Within GGA-PBEsol, wurtzite zinc selenide (P63mc, no. 186) (+3% biaxial strain in the (0001) plane) is found to have a frequency of the lowest Γ-point optical mode (negative values denote imaginary frequencies) of 46.14 cm-1.
Within PBE+D4, tetragonal CaS2 (calcium disulfide) (I4/mmm, no. 139) is found to have a frequency of the lowest Γ-point optical mode (negative values denote imaginary frequencies) of -26.00 cm-1.